* P6/mmm CoSn(0001) on Fm-3m Au(111): r²SCAN+rVV10 work of separation 2.67 J/m², shortest distance across 2.58 Å, contact potential -0.492 eV